Computed values

Calculations on CoRu4 in P-3m1 with LDA (VWN) yield a net moment of 0.27 μB/atom. With DFT (LDA), we obtain for Cr2Cl5 in C2/c a net moment of 1.00 μB/atom.